DFT results

Compound, Symmetry, Functional, Remark, Formation energy [eV/atom], expt.
W-Ir-Pt compound W₂IrPt, Pmmm, vdW-DF-cx, -, -0.26, -
Mg₄ZnHgO₆ (magnesium zinc mercury oxide), C2/m, MACE-MPA-0 (machine-learned potential), -, -2.10, -
Cu₂InO₁₆ScW₄, C2, HSE06, -, -2.04, -
ZrSe, P63mc, rev-vdW-DF2, -, -0.86, -
AgCuHgPbTe₄, I4̄, GGA-PBEsol, -, -0.06, -
ScNbO4, F-43m, HSE06, -, -3.14, -
Mg-Zr compound Mg₃Zr₂, R3̄m, GGA-PBEsol, -, 0.03, -
Ba-Cu-Al compound BaCuAl₃, I4mm, r²SCAN, -, -0.24, -
CrGaNbO₈V, Cm, r²SCAN, -, -2.45, -
Ta-Pt compound Ta₂Pt, I4/mcm, HSE06, doubtful: it includes the strain energy of another functional's geometry, -0.55, -
KLiSe, P-6m2, GGA-PBEsol, -, -1.14, -
Sr₂CaSe₃ (strontium calcium selenide), P3̄m1, OFR2, -, -2.18, -
Mg-Ag-Ga compound Mg₆AgGa, I4/mmm, r²SCAN, -, -0.07, -
Zn2GaAl2, I4/mmm, GGA-PBEsol, -, 0.13, -
GeO₈TiZr₂, Imm2, TM, doubtful: it includes the strain energy of another functional's geometry, -2.91, -
NaSrGaF6, P312, MS-PBEl, -, -3.05, -
BaAl₃Si (barium aluminum silicide), I4mm, HSE06, -, -0.28, -
Rh-Pt compound RhPt, R3̄m, PET-OMAD-S (machine-learned potential), -, -0.02, -
HgGaAlTe₄ (mercury gallium aluminum telluride), I4̄, GGA-PBEsol, -, -0.30, -
SSe₅Zr₃, P3m1, HSE06+D3(BJ), -, -1.60, -
Y-Ag-Zn compound Y₄AgZn, P4/mmm, LDA, -, -0.21, -
Hf-Pt-Cu compound Hf₄PtCu, P4/mmm, LAK, -, -0.46, -
BaSrAuP (barium strontium gold phosphide), F4̄3m, LDA, -, -0.91, -
Fe₂Si (iron silicide), P3̄m1, AM05, -, -0.51, "Fe2Si (phase not stated): formation enthalpy -77.9 kJ/mol, or -0.269 eV/atom"
CaPd2Au4, I4/mmm, r2SCAN-L, doubtful: it includes the strain energy of another functional's geometry, -0.43, -
Cd₂MgS₂Te, Imm2, LDA, -, -0.78, -
Ba₂IP, R3m, PET-OMAD-S (machine-learned potential), -, -1.46, -
Cd3SeC3, P-6m2, GGA-PBEsol, -, 0.82, -
BrClH₂K₄, P2/m, PET-OMat-S (machine-learned potential), -, -1.08, -
C₂N₂NbTi₃, I4/mmm, r2SCAN+D3(BJ), -, -1.45, -
Al₃CN₂Ti₆, C2/m, r2SCAN+D3(BJ), -, -1.11, -
Ta-Ir-Pt-Ni compound TaIrPtNi, I4̄m2, HSE06, -, -0.66, -